Calculated properties

| Formula | Case | Method | Remark | Result | experiment |
|---|---|---|---|---|---|
| ZnGa$_2$O$_4$ (100)/tetragonal HfO$_2$ (001) interface | - | r2SCAN+rVV10 with HSE06 band edges | - | valence band offset ΔE$_v$ (positive if lower in HfO$_2$) -0.18 eV; conduction band offset ΔE$_c$ (positive if lower in HfO$_2$) -2.06 eV | - |
| InGaAs$_2$ (100) [zincblende (110)]/GaAs (110) interface | - | r2SCAN+rVV10 | - | work of separation 1.63 J/m²; minimum distance across the interface 2.43 Å; potential step due to the interface dipole 0.07 eV | - |
| RbAu (110)/CaSe (100) interface | - | r2SCAN+rVV10 with HSE06 band edges | - | valence band offset ΔE$_v$ (positive if lower in CaSe) 1.55 eV; conduction band offset ΔE$_c$ (positive if lower in CaSe) -1.12 eV | - |
| TiAl (101)/AlInN$_2$ (010) [wurtzite (10-10)] interface | - | r2SCAN+rVV10 | - | minimum interfacial distance 1.86 Å; interfacial dipole shift 0.23 eV | - |
| c-BN (110)/Nb$_3$Ga interface | - | r2SCAN with HSE06 band edges | this method failed its lab check | Schottky barrier Φ$_n$ 2.84 eV; Schottky barrier Φ$_p$ 2.94 eV | - |
| crystalline Re3Tc on amorphous Al2O3 with 2 O/nm² between them | - | r2SCAN with HSE06 band edges | a learned potential made the glass; doubtful | Schottky barrier Φ$_p$ 3.934 eV | - |
| Os (0001)/Si$_3$N$_4$ (0001) (β-silicon nitride type) stack | - | r2SCAN+rVV10 with HSE06 band edges | - | Schottky barrier Φ$_n$ 3.79 eV | - |
| Pm-3m TmAu(100) on Pnma Ir2Si(100) | - | r2SCAN+rVV10 | - | work of separation 4.96 J/m²; minimum interfacial distance 2.64 Å; contact potential difference V$_{CPD}$ -0.94 eV | - |
| Al (001)/rutile-structured MgF$_2$ (110) stack | - | r2SCAN+rVV10 with HSE06 band edges | - | Schottky barrier Φ$_n$ 2.20 eV | - |
| CuGaTe$_2$ (110)/cubic CdS (110) interface | - | r2SCAN+rVV10 with HSE06 band edges | this method missed its lab check | conduction band offset ΔE$_c$ (positive if lower in CdS) 0.72 eV | - |
| BaCl$_2$ (001)/rhombohedral Ga$_2$O$_3$ (10$\bar{1}$1) interface | - | r2SCAN+rVV10 with HSE06 band edges | - | valence band offset ΔE$_v$ (positive if lower in Ga$_2$O$_3$) 0.78 eV; conduction band offset ΔE$_c$ (positive if lower in Ga$_2$O$_3$) 2.40 eV | - |
| CdS (10$\bar{1}$0)/PtGa$_2$ interface | - | r2SCAN with HSE06 band edges | this method failed a lab check: a barrier's change between two contacts on one III–V crystal; this method failed a lab check: a barrier's change between two nitrides or other such compounds on Si or Ge | Schottky barrier Φ$_n$ 0.39 eV; Schottky barrier Φ$_p$ 1.77 eV | - |
| P (010)/RbHoS$_2$ (11$\bar{2}$0) interface | - | r2SCAN+rVV10 | - | work of separation 0.39 J/m²; minimum interfacial distance 3.18 Å; interfacial dipole shift 0.63 eV | - |
| β-Al$_{0.25}$In$_{0.25}$Ga$_{1.5}$O$_3$/β-Al$_{0.5}$In$_{0.5}$GaO$_3$ heterojunction on β-Al$_{0.5}$In$_{0.5}$GaO$_3$($\bar{2}$01) | - | a dielectric-dependent hybrid+SOC | - | conduction band offset ΔE$_c$ (positive if lower in β-Al$_{0.25}$In$_{0.25}$Ga$_{1.5}$O$_3$) 0.124 eV; calculated band gap E$_g$ of β-Al$_{0.25}$In$_{0.25}$Ga$_{1.5}$O$_3$ 4.794 eV; calculated band gap E$_g$ of β-Al$_{0.5}$In$_{0.5}$GaO$_3$ 4.688 eV | - |
| Cu$_2$ZnGeTe$_4$ (001)/c-BN (100) interface | - | r2SCAN+rVV10 with HSE06 band edges | - | valence band offset ΔE$_v$ (positive if lower in BN) 1.30 eV; conduction band offset ΔE$_c$ (positive if lower in BN) -4.11 eV | - |
| AlP (110)/Si (110) interface, fit 2 | - | r2SCAN+rVV10 with HSE06 band edges | this method missed its lab check | valence band offset ΔE$_v$ (positive if lower in Si) -1.09 eV; conduction band offset ΔE$_c$ (positive if lower in Si) 0.06 eV | the interface of AlP with Si: valence band offset = 1.35 eV (Si's edge is the higher) |
| F-43m AlAs(110) on Pnma LaRhO3(001) | - | r2SCAN+rVV10 | - | work of separation 2.56 J/m²; minimum interfacial distance 1.81 Å; interfacial dipole shift 1.04 eV | - |
| Bi(0001) on MgSiN2(010) (β-NaFeO2 structure) | - | r2SCAN+rVV10 | this method failed its lab check | work of separation 0.44 J/m²; adhesion work (no more than twice the surface energy of the metal) 0.44 J/m²; contact angle 65 ° | - |
| Fm-3m Fe3Si(110) on F-43m AlAs(110) | - | r2SCAN+rVV10 with HSE06 band edges | this method failed a lab check: a barrier's change between two metals on one substrate | Schottky barrier Φ$_n$ 0.47 eV; Schottky barrier Φ$_p$ 1.51 eV | - |
| AlN (0001)/LaNi$_3$ interface | - | r2SCAN with HSE06 band edges | this method failed its lab check | Schottky barrier Φ$_n$ 2.69 eV; Schottky barrier Φ$_p$ 2.91 eV | - |
| Al$_{0.8125}$Ga$_{0.1875}$Sb/Al$_{0.5625}$Ga$_{0.4375}$Sb heterojunction on GaSb(001) | - | HSE06+SOC | - | conduction band offset ΔE$_c$ (positive if lower in Al$_{0.8125}$Ga$_{0.1875}$Sb) -0.026 eV; valence band offset ΔE$_v$ (positive if lower in Al$_{0.5625}$Ga$_{0.4375}$Sb) -0.113 eV; calculated band gap E$_g$ of Al$_{0.8125}$Ga$_{0.1875}$Sb 1.371 eV; calculated band gap E$_g$ of Al$_{0.5625}$Ga$_{0.4375}$Sb 1.232 eV | - |
| Ta$_2$N (0001)/CuBSe$_2$ (103) interface | - | r2SCAN+rVV10 | - | minimum interfacial distance 2.10 Å; interfacial dipole shift -0.34 eV | - |
| PtTeS/GaSe vdW heterojunction | - | r2SCAN+rVV10 | - | interlayer binding energy 13.83 meV/Å^2; vdW gap width 3.37 Å; dipole-induced potential step at the interface 0.249 eV | - |
| Pnma CaZrO3(010) on Fm-3m VN(100) | - | r2SCAN+rVV10 | it rests on a soft mode; an idealized interface; this method failed its lab check | ion-relaxed inverse interfacial capacitance C$_i$⁻¹ 0.4 m²/F; added EOT (electronic + ionic response) 0.1 Å | - |
| LaScO$_3$/BiScO$_3$ heterojunction on BiScO$_3$(001) | - | a dielectric-dependent hybrid+SOC | this method failed a lab check: barrier for electrons | conduction band offset ΔE$_c$ (positive if lower in LaScO$_3$) -1.819 eV | - |
| 6H-SiC (0001)/NbRh$_3$ interface | - | r2SCAN | - | interfacial energy γ 0.60 J/m² | - |
| I-42d CuAlS2(101) on Pm-3m Ca3PN(110) | - | r2SCAN+rVV10 with HSE06 band edges | - | valence band offset ΔE$_v$ (positive if lower in Ca$_3$PN) -2.34 eV; conduction band offset ΔE$_c$ (positive if lower in Ca$_3$PN) -0.82 eV | - |
| NbB$_2$ (11$\bar{2}$0) contact on BaSrTi$_2$O$_6$ (110) [perovskite (100)] | - | r2SCAN+rVV10 with HSE06 band edges | this method failed a lab check: a barrier's change between two metals on one substrate | Schottky barrier Φ$_n$ 0.29 eV; Schottky barrier Φ$_p$ 3.02 eV | - |
| substitutional As on the Si site at the Ti$_3$SiC$_2$(0001)/4H-SiC(0001) interface | 3.05×10¹⁴ per cm² | r2SCAN | a lone dopant may differ; an idealized interface; this method failed its lab check on Si and Ge | substitutional site energy on the Si site in the interior of 4H-SiC, relative to the main interface site 1.93 eV; substitutional site energy at Si in the fifth 4H-SiC atomic layer from the interface, measured from the main interface site 1.68 eV; E$_{rel}$ (X_Si, layer 3 of 4H-SiC) vs. main interface site 1.34 eV; ΔE for Si-site substitution in atomic layer 1 of 4H-SiC, referenced to the main interface site 0.00 eV; E$_{rel}$ (Si site, Ti$_3$SiC$_2$ interior, main interface site = 0) -2.10 eV | - |
| ZrSi (010)/SiO$_2$ (001) [P4$_1$2$_1$2] interface | - | r2SCAN+rVV10 | - | minimum interfacial distance 1.69 Å | - |
| SiO$_2$(amorphous)/HfO$_2$(largely crystalline) with a layer of 75% Ca–25% Na mixed oxide | - | r2SCAN with HSE06's opening | a learned potential made the glass | calculated E$_g$(slab) 4.722 eV | - |
| ZnO (10$\bar{1}$0)/InP$_3$ interface | - | r2SCAN with HSE06 band edges | this method failed its lab check | Schottky barrier Φ$_n$ -0.07 eV; Schottky barrier Φ$_p$ 2.56 eV | - |